monoclinic GaAlNP in Cc, monoclinic / DFT-PBEsol (remark: doubtful) / mh* (harmonic average over directions): 0.398 m_e
NaBiSeTe in R3m / DFT (r2SCAN) (remark: doubtful) / mh* (harmonic average over directions): 0.610 m_e
tetragonal Li2BaAsP in I4mm, tetragonal / revTPSS (remark: doubtful: the gap is so narrow that the bands may be inverted) / mh* (harmonic average over directions): 0.430 m_e
Ga5P3As2 in Imm2 / DFT-PBEsol / mh* (harmonic average over directions): 0.176 m_e / Voigt–Reuss–Hill shear modulus: 49.13 GPa / Hill Young's modulus EH: 121.9 GPa / Poisson's ratio from the Hill-averaged bulk and shear moduli: 0.241 / calculated Vickers hardness (empirical relation): 7.419 GPa
tetragonal AgCuHgSiS4 in I-4, tetragonal / TM / mh* (harmonic average over directions): 0.369 m_e
SnGe3S8 in P-4 / MVS (remark: doubtful) / mh* (harmonic average over directions): 0.697 m_e
orthorhombic KGaH2 in Cmcm, orthorhombic / DFT-PBEsol (remark: doubtful) / mh* (harmonic average over directions): 0.291 m_e
monoclinic ordered Ga0.25Al0.75P0.25Sb0.75 in Cm, monoclinic / DFT-PBEsol / mh* (harmonic average over directions): 0.162 m_e / Voigt–Reuss–Hill shear modulus: 32.53 GPa / Hill Young's modulus EH: 82.45 GPa / Poisson's ratio from the Hill-averaged bulk and shear moduli: 0.267 / calculated Vickers hardness (empirical relation): 4.912 GPa
monoclinic Ga2TeS4 in C2/m, monoclinic / rVV10 / mh* (harmonic average over directions): 0.679 m_e / Voigt–Reuss–Hill shear modulus: 13.56 GPa / Hill Young's modulus EH: 33.87 GPa / highest Γ-point phonon frequency of the simulation cell: 376.7 cm-1 / Poisson's ratio from the Hill-averaged bulk and shear moduli: 0.249
hexagonal ordered Rb0.5Cs0.5ScSe2 in P-6m2, hexagonal / PBEsol+SOC / mh* (harmonic average over directions): 0.429 m_e
orthorhombic Ca4SbCl5 in Immm, orthorhombic / rMS-RPBEl (remark: doubtful) / mh* (harmonic average over directions): 0.622 m_e
trigonal HgB2C8P8 in P-3m1, trigonal / HSE06+D3(BJ) (remark: doubtful) / mh* (harmonic average over directions): 1.899 m_e
cubic TaPtIn in F-43m, cubic / MS2 / mh* (harmonic average over directions): 0.252 m_e
tetragonal CsCuC2 in P4/mmm, tetragonal / rev-vdW-DF2 (remark: doubtful) / mh* (harmonic average over directions): 0.970 m_e
monoclinic CaPbCdO2Cl2 in Cm, monoclinic / MS-B86bl (remark: doubtful) / mh* (harmonic average over directions): 1.170 m_e
ScY2AlN4 in P2/m / DFT (r2SCAN) / mh* (harmonic average over directions): 0.380 m_e
orthorhombic Ca3SeTe2 in Immm, orthorhombic / rev-vdW-DF2 / mh* (harmonic average over directions): 0.313 m_e / Voigt–Reuss–Hill shear modulus: 30.10 GPa / Hill Young's modulus EH: 73.45 GPa / Poisson's ratio from the Hill-averaged bulk and shear moduli: 0.220 / polycrystalline longitudinal sound velocity: 4.477 km s⁻¹
triclinic Zn2Cd3HgO6 in P1, triclinic / hybrid DFT (HSE06) / mh* (harmonic average over directions): 0.404 m_e
monoclinic Na3Tl2InO6 in C2/m, monoclinic / DFT (r2SCAN) / mh* (harmonic average over directions): 1.322 m_e
Sc3InAl2N6 in P3m1 / r²SCAN+SOC / mh* (harmonic average over directions): 0.557 m_e
monoclinic CsK2InCl4 in P2/m, monoclinic / DFT-PBEsol (remark: doubtful) / mh* (harmonic average over directions): 2.523 m_e
trigonal BaCdBiH in P3m1, trigonal / LAK / mh* (harmonic average over directions): 0.135 m_e
orthorhombic ordered FrCdBr0.5Cl2.5 in Amm2, orthorhombic / DFT (r2SCAN) / mh* (harmonic average over directions): 1.291 m_e / highest Γ-point phonon frequency of the simulation cell: 242.4 cm-1
cubic Cs3OI in Pm-3m, cubic / N12 / mh* (harmonic average over directions): 0.979 m_e / Voigt–Reuss–Hill shear modulus: 8.87 GPa / Hill Young's modulus EH: 22.12 GPa / c11: 28.45 GPa / c12: 7.62 GPa
cubic MgTlInZnF6 in F-43m, cubic / AM05+U (remark: doubtful) / mh* (harmonic average over directions): 1.165 m_e
monoclinic Mg2SnGe2O8 in C2/m, monoclinic / r²SCAN+D3(BJ)-ATM / mh* (harmonic average over directions): 2.907 m_e
rhombohedral HgHfI6 in R-3, rhombohedral / rMGGAC / mh* (harmonic average over directions): 0.763 m_e
tetragonal ordered Mg0.5Hg0.5F2 in P4/mmm, tetragonal / DFT (LDA) (remark: doubtful) / mh* (harmonic average over directions): 2.567 m_e
orthorhombic SrAl2TeSe3 in Aem2, orthorhombic / mTASK / mh* (harmonic average over directions): 0.738 m_e
tetragonal ordered Ge0.1Si0.9 in I-4, tetragonal / TASK / mh* (harmonic average over directions): 0.199 m_e
hexagonal KAgTe in P63/mmc, hexagonal / DFT-PBEsol / mh* (harmonic average over directions): 0.113 m_e / Voigt–Reuss–Hill shear modulus: 15.85 GPa / Hill Young's modulus EH: 39.85 GPa / c11: 81.40 GPa / c12: 37.94 GPa
trigonal CsNaZrF6 in P312, trigonal / DFT (r2SCAN) / mh* (harmonic average over directions): 2.720 m_e / Voigt–Reuss–Hill shear modulus: 7.88 GPa / Hill Young's modulus EH: 20.97 GPa / Poisson's ratio from the Hill-averaged bulk and shear moduli: 0.330 / polycrystalline longitudinal sound velocity: 3.119 km s⁻¹